{"formula": "amorphous SiO₂ film surface with an areal OH density of 4.1/nm²", "case": "MoCl5 adsorbed on a full inhibitor layer of pivalic acid (bound by tBuCOOH + OH* → C5H9O2* + H2O; 2.8 per nm²), 1.45 nm² cell, gas at 10 Pa", "xc": "transition-state theory on optB88-vdW//r2SCAN+rVV10", "remark": "not checked against measurements; one patch of a glass that a learned potential made; the slab has a lower form; with estimated vibrations", "log10 of the equilibrium site occupancy (fraction of sites) by the intact molecule at 400 °C, neglecting reactions": -5.6}